Task: estimate the r²SCAN result for Zr3PdPt2In2Al in Amm2, orthorhombic.
Answer: L* 80, CIELAB red-green coordinate a* -3, CIELAB b* (+ yellow, − blue) 6 and chroma (C*ab) 7